First-principles data

Q: What does r2SCAN+rVV10 give for Rb3PrBi2S6 (space group C2/m)?
A: The mean Bader basin volume (Rb) is 27.7 Å³, the mean Bader basin volume (Pr) is 20.2 Å³, the mean Bader basin volume (Bi) is 22.4 Å³ and the mean Bader basin volume (S) is 32.8 Å³.

Q: What does r2SCAN+rVV10 give for BaAsSe3 (space group P21/c)?
A: The mean Bader basin volume (Ba) is 27.6 Å³, the mean Bader basin volume (As) is 18.1 Å³ and the mean Bader basin volume (Se) is 34.9 Å³.

Q: What does r2SCAN give for Y2Cu3Ag (space group P4mm)?
A: The mean Bader basin volume (Y) is 15.4 Å³, the mean Bader basin volume (Cu) is 19.0 Å³ and the mean Bader basin volume (Ag) is 22.7 Å³.

Q: What does r2SCAN give for Ba2Zn2In (space group Immm)?
A: The mean Bader basin volume (Ba) is 32.2 Å³, the mean Bader basin volume (Zn) is 28.3 Å³ and the mean Bader basin volume (In) is 37.4 Å³.

Task: estimate the r2SCAN+rVV10 result for Cd(SH)I (space group Pmn21).
Answer: mean Bader basin volume (Cd) 18.2 Å³, mean Bader basin volume (H) 5.9 Å³, mean Bader basin volume (S) 27.6 Å³ and mean Bader basin volume (I) 42.1 Å³

Q: What does r2SCAN+rVV10 give for Au2SbF8 (space group C2/m)?
A: The mean Bader basin volume (Au) is 20.1 Å³, the mean Bader basin volume (Sb) is 8.2 Å³ and the mean Bader basin volume (F) is 13.4 Å³.

Task: estimate the r2SCAN+rVV10 result for In2Se3 (indium(III) selenide) (space group Cc).
Answer: mean Bader basin volume (In) 21.0 Å³ and mean Bader basin volume (Se) 34.5 Å³

Q: What does r2SCAN give for LuAuGe (space group P63mc)?
A: The mean Bader basin volume (Lu) is 14.7 Å³, the mean Bader basin volume (Au) is 25.1 Å³ and the mean Bader basin volume (Ge) is 20.1 Å³.